Computed values

Q: What does r²SCAN give for a Zr-for-Ta substitution (next to 12 Co, 3 Ta and 1 W) in Ta-W-Mo-Co compound Ta2WMoCo8 (#156) (1 in every 6 substituted)?
A: The lattice constant a is 4.745 Å, the lattice constant c is 7.760 Å, the mean distance from the doped site to its 16 nearest neighbours is 2.851 Å and the change in volume per atom is 0.368 %.